Al₃N₂As [P3m1], neutral interstitial Li atom, 36-atom cell / PBEsol / density of states within about 0.4 eV of the Fermi energy 0.097 states/eV per atom
BaRh₂Sb [R3̄m], Ge incorporated on the Sb sublattice, 1 in 8 / HSE06 / density of states within about 0.4 eV of the Fermi energy 0.267 states/eV per atom